Calculated properties

The (010) surface of orthorhombic Sb<sub>4</sub>Se<sub>3</sub>Te<sub>3</sub> [Immm] (slab thickness = 9.1 Å) was studied in HISS, where its density of states within about 0.2 eV of the Fermi level equals 0.369 states/eV per atom. Within DFT (PBEsol), orthorhombic Zr<sub>3</sub>Pt<sub>3</sub>AlGa<sub>2</sub> [Amm2] (remark: doubtful: the cell and its end members may not have kept one structure) is found to have an energy of mixing from ZrPtGa and ZrPtAl in the P-62m structure of -1.820 meV/atom. Within PET-MAD-S 1.6 (machine-learned potential), hexagonal La<sub>2</sub>Cu<sub>3</sub>Si [P6<sub>3</sub>/mmc] is found to have an elastic constant C44 of 39.61 GPa, a Poisson's ratio (Hill average) of 0.314, a longitudinal speed of sound in a polycrystal of 3.960 km/s, a transverse speed of sound in a polycrystal of 2.061 km/s and an elastic Debye temperature of 261.3 K. Within DFT (r2SCAN), the point defect V<sub>Si</sub><sup>0</sup> (site 1 of 5) in orthorhombic GeSi<sub>8</sub>C<sub>3</sub> [Pmm2] (24-atom supercell) is found to have a largest shift of a host atom of 0.393 Å. Within DFT-LDA, hexagonal TaCrAlC [P-6m2] is found to have a density of states within about 0.2 eV of the Fermi level of 0.659 states/eV per atom, a spin polarisation near the Fermi level of 15.63 % and a largest spin moment on one atom of 0.256 μB. The (010) surface of monoclinic wolframite ScNbO<sub>4</sub> (slab thickness = 5.7 Å) was studied in SevenNet-l3i5 (machine-learned potential) (remark: doubtful: the cells may differ in a second way, such as a distortion that only some of them made, so their differences needn't come from the stated change), where its surface energy equals 0.66 J/m². The point defect In<sub>Sc</sub> (next to 5 Sb and 1 Te) in orthorhombic Sc<sub>4</sub>Sb<sub>3</sub>Te [Cmmm] (site fraction 1/16) was studied in DFT (PBEsol), where its density of states within about 0.4 eV of the Fermi level equals 0.346 states/eV per atom. Within DFT (r2SCAN), the (110) surface of tetragonal CrRh<sub>2</sub> [I4/mmm] (slab thickness = 9.4 Å) is found to have a work function of 4.74 eV.